DFT results

TaN in I4_1md, No. 109, +2% (001) biaxial strain, out-of-plane dimension fixed
functional: GLLB-SC
average electron effective mass: 0.58 m0

rock-salt CsH in Fm-3m
functional: PBEsol
average electron effective mass: 0.44 m0

CaMgF4 in Cmc2_1, No. 36, P = 8 GPa
functional: PBE
average electron effective mass: 0.63 m0

LiSe2NbO7 in Cmcm, No. 63
functional: PBE+D3(BJ)
remark: doubtful
average electron effective mass: 1.28 m0

CrMoO6, two-dimensional (2D) nanosheet, in-plane strain: -1%, biaxial
functional: LDA+U
average electron effective mass: 0.82 m0

Li2BiNbO6 in R-3
functional: PBE
average electron effective mass: 0.74 m0

CdZn4S5 in P3m1, +2% biaxial strain in the (0001) plane
functional: mBJ
average electron effective mass: 0.36 m0

Ga4PAs3 in Amm2
functional: LDA
average electron effective mass: 0.04 m0
experiment: GaP0.25As0.75 (alloy, F-43m): electron mass 0.15 m_e (5.7e+18 carriers per cm³, 300 K, n-type, reflectivity and Faraday rotation)

InSe, two-dimensional (2D) nanosheet, in-plane strain: -0.75%, biaxial
functional: PBE
average electron effective mass: 0.18 m0

TaNbO5 in Pmm2, No. 25, ε_biax = -1% in the (001) plane
functional: PBEsol
average electron effective mass: 0.56 m0

GeSi2N4 in Pm, No. 6, -2% [001] uniaxial strain
functional: GFN1-xTB (tight binding)
average electron effective mass: 0.83 m0

Cs2PtC2 in P-3m1, +1.5% uniaxial strain along [0001]
functional: PBE
remark: doubtful
average electron effective mass: 0.39 m0

ilmenite-type MnGeO3 in R-3, at 5 GPa
functional: r2SCAN
average electron effective mass: 0.34 m0

hexagonal LiZnSb in P63mc, at 1.5 GPa
functional: PBE+D3
average electron effective mass: 0.13 m0

GaVO4 in Cmmm, No. 65
functional: LDA
average electron effective mass: 0.70 m0

BiSbTe3 in Pnma, No. 62
functional: r²SCAN+rVV10
average electron effective mass: 0.23 m0

Ag2GeS3 in Cc, No. 9
functional: r²SCAN+rVV10
average electron effective mass: 0.14 m0

half-Heusler ZrCoSb, using the ZrCoBi cell parameters
functional: PBE
average electron effective mass: 1.83 m0

Cu3BiS3 in P212121, -3.6% biaxial strain in the (100) plane
functional: PBE
average electron effective mass: 0.47 m0

Cs2PdF6 in Fm-3m
functional: PBEsol
average electron effective mass: 3.11 m0

WMoS3Se in P3m1, No. 156, ε_biax = +1% in the (0001) plane
functional: optB88-vdW
average electron effective mass: 0.44 m0

SnGeHf2O6, two-dimensional (2D) nanosheet, in-plane strain: +1%, biaxial
functional: r2SCAN
average electron effective mass: 1.11 m0

ZrSnSSe3 in P3m1, No. 156, +2.4% (0001) biaxial strain, out-of-plane dimension fixed
functional: rev-vdW-DF2
average electron effective mass: 0.44 m0

YInAl2N4 in P4/mmm, No. 123
functional: PBEsol
average electron effective mass: 0.16 m0